We ran DFT (PBEsol) on WTi3O8 in P2/m (at 7.5 GPa) and found that its V/N is 10.3 Å³/atom.
When Na2AlInSi4O12 in C2 (ε_biax = +1.2% in the (001) plane) is calculated with DFT (PBE), the hole conductivity effective mass (directional harmonic mean) is 3.143 m_e, the E(ε) − E(0) is 1.561 meV per atom and the mean in-plane stress σ∥ (positive = tensile) is 2.107 GPa.